DFT results

Ta2GaC [R-3m]
functional: r2SCAN
plasma frequency ω$_{p}$: 5.31 eV
root mean square (RMS) electron velocity on the Fermi surface: 5.92 ×10⁵ m/s
ρ·λ: 11.2 ×10⁻¹⁶ Ω m²
ω$_{p}$,min: 5.13 eV
plasma frequency along the direction where it is highest: 5.40 eV
ρλ product along the best axis: 10.7 ×10⁻¹⁶ Ω m²

tetragonal SnGaMn [I4/mmm, tetragonal]
functional: r2SCAN
plasma frequency ω$_{p}$: 4.73 eV
root mean square (RMS) electron velocity on the Fermi surface: 6.02 ×10⁵ m/s
ρ·λ: 14.2 ×10⁻¹⁶ Ω m²
ω$_{p}$,min: 4.62 eV
plasma frequency along the direction where it is highest: 4.79 eV
ρλ product along the best axis: 13.6 ×10⁻¹⁶ Ω m²

Sr2Mg12Sn7 [P-3]
functional: r2SCAN
plasma frequency ω$_{p}$: 0.65 eV
root mean square (RMS) electron velocity on the Fermi surface: 1.83 ×10⁵ m/s
ρ·λ: 250 ×10⁻¹⁶ Ω m²
ω$_{p}$,min: 0.51 eV
plasma frequency along the direction where it is highest: 0.86 eV
ρλ product along the best axis: 144 ×10⁻¹⁶ Ω m²

orthorhombic Au$_{5}$PdSr$_{6}$ [Cmmm, orthorhombic]
functional: r2SCAN
plasma frequency ω$_{p}$: 5.25 eV
root mean square (RMS) electron velocity on the Fermi surface: 6.71 ×10⁵ m/s
ρ·λ: 12.8 ×10⁻¹⁶ Ω m²
ω$_{p}$,min: 5.17 eV
plasma frequency along the direction where it is highest: 5.36 eV
ρλ product along the best axis: 12.4 ×10⁻¹⁶ Ω m²

tetragonal AlPt$_{7}$Ca$_{2}$P$_{3}$ [I$\bar{4}$m2, tetragonal]
functional: r2SCAN
plasma frequency ω$_{p}$: 2.45 eV
root mean square (RMS) electron velocity on the Fermi surface: 3.52 ×10⁵ m/s
ρ·λ: 30.9 ×10⁻¹⁶ Ω m²
ω$_{p}$,min: 0.94 eV
plasma frequency along the direction where it is highest: 2.92 eV
ρλ product along the best axis: 21.8 ×10⁻¹⁶ Ω m²

orthorhombic AlPt$_{3}$Y$_{3}$ [Cmcm, orthorhombic]
functional: r2SCAN
plasma frequency ω$_{p}$: 3.36 eV
root mean square (RMS) electron velocity on the Fermi surface: 4.37 ×10⁵ m/s
ρ·λ: 20.8 ×10⁻¹⁶ Ω m²
ω$_{p}$,min: 2.27 eV
plasma frequency along the direction where it is highest: 4.73 eV
ρλ product along the best axis: 11.8 ×10⁻¹⁶ Ω m²

Ti2FeCo [Fm-3m]
functional: r2SCAN
plasma frequency ω$_{p}$: 4.51 eV
root mean square (RMS) electron velocity on the Fermi surface: 4.79 ×10⁵ m/s
ρ·λ: 11.9 ×10⁻¹⁶ Ω m²
spin polarization of the current: 70 %

orthorhombic La$_{4}$GeSi$_{3}$ [Pmm2, orthorhombic]
functional: r2SCAN
plasma frequency ω$_{p}$: 2.81 eV
root mean square (RMS) electron velocity on the Fermi surface: 4.07 ×10⁵ m/s
ρ·λ: 26.1 ×10⁻¹⁶ Ω m²
ω$_{p}$,min: 1.78 eV
plasma frequency along the direction where it is highest: 3.88 eV
ρλ product along the best axis: 14.4 ×10⁻¹⁶ Ω m²

trigonal Ga$_{2}$Cu$_{2}$ScY [P$\bar{3}$m1, trigonal]
functional: r2SCAN
plasma frequency ω$_{p}$: 4.07 eV
root mean square (RMS) electron velocity on the Fermi surface: 5.72 ×10⁵ m/s
ρ·λ: 18.0 ×10⁻¹⁶ Ω m²
ω$_{p}$,min: 3.88 eV
plasma frequency along the direction where it is highest: 4.16 eV
ρλ product along the best axis: 17.6 ×10⁻¹⁶ Ω m²

monoclinic Rh$_{3}$Ba$_{4}$C$_{5}$ [C2/m, monoclinic]
functional: r2SCAN
plasma frequency ω$_{p}$: 1.89 eV
root mean square (RMS) electron velocity on the Fermi surface: 2.77 ×10⁵ m/s
ρ·λ: 41.9 ×10⁻¹⁶ Ω m²
ω$_{p}$,min: 0.60 eV
plasma frequency along the direction where it is highest: 2.73 eV
ρλ product along the best axis: 20.8 ×10⁻¹⁶ Ω m²

orthorhombic La$_{4}$CaSb$_{5}$ [Immm, orthorhombic]
functional: r²SCAN+rVV10
plasma frequency ω$_{p}$: 2.20 eV
root mean square (RMS) electron velocity on the Fermi surface: 3.54 ×10⁵ m/s
ρ·λ: 39.6 ×10⁻¹⁶ Ω m²
ω$_{p}$,min: 1.84 eV
plasma frequency along the direction where it is highest: 2.39 eV
ρλ product along the best axis: 33.3 ×10⁻¹⁶ Ω m²

cubic Bi$_{4}$U$_{3}$ [I$\bar{4}$3d, cubic]
functional: r²SCAN+rVV10
plasma frequency ω$_{p}$: 1.39 eV
root mean square (RMS) electron velocity on the Fermi surface: 1.71 ×10⁵ m/s
ρ·λ: 48.8 ×10⁻¹⁶ Ω m²

Ho4PdGa12 [Im-3m]
functional: r2SCAN
plasma frequency ω$_{p}$: 3.49 eV
root mean square (RMS) electron velocity on the Fermi surface: 6.47 ×10⁵ m/s
ρ·λ: 28.4 ×10⁻¹⁶ Ω m²

orthorhombic IrW$_{2}$B$_{2}$ [Immm, orthorhombic]
functional: r2SCAN
plasma frequency ω$_{p}$: 4.75 eV
root mean square (RMS) electron velocity on the Fermi surface: 5.19 ×10⁵ m/s
ρ·λ: 12.1 ×10⁻¹⁶ Ω m²
ω$_{p}$,min: 3.83 eV
plasma frequency along the direction where it is highest: 5.83 eV
ρλ product along the best axis: 8.06 ×10⁻¹⁶ Ω m²

triclinic Zn$_{2}$Cu$_{3}$Ni$_{2}$ [P$\bar{1}$, triclinic]
functional: r2SCAN
plasma frequency ω$_{p}$: 6.37 eV
root mean square (RMS) electron velocity on the Fermi surface: 6.23 ×10⁵ m/s
ρ·λ: 7.99 ×10⁻¹⁶ Ω m²
ω$_{p}$,min: 6.19 eV
plasma frequency along the direction where it is highest: 6.59 eV
ρλ product along the best axis: 7.60 ×10⁻¹⁶ Ω m²

orthorhombic PdSr$_{2}$As$_{3}$ [Fmmm, orthorhombic]
functional: r²SCAN+rVV10
plasma frequency ω$_{p}$: 3.01 eV
root mean square (RMS) electron velocity on the Fermi surface: 4.42 ×10⁵ m/s
ρ·λ: 28.5 ×10⁻¹⁶ Ω m²
ω$_{p}$,min: 1.47 eV
plasma frequency along the direction where it is highest: 4.52 eV
ρλ product along the best axis: 14.8 ×10⁻¹⁶ Ω m²